First-principles data

We ran rev-vdW-DF2 on CH3CH(CH3)OH(ads) on C6H6-precovered Mo(110) with a C6H6 areal density of 1.7 × 10^14 cm⁻² (supercell area of 1.75 nm²) (remark: this method missed its lab check on clean surfaces; the clean surface's cell may differ in width) and found that its change in adsorption energy relative to the clean surface (positive = weaker binding) is 0.19 eV.

We ran rev-vdW-DF2 on CH2OH adsorbed on the (0001) surface of ruthenium precovered with 0.6 p-cymene per nm² (1.59 nm² cell, cymene: p-cymene) (remark: this method missed its lab check on clean surfaces; the clean surface's cell may differ in width) and found that its change in adsorption energy relative to the clean surface (positive = weaker binding) is 0.04 eV.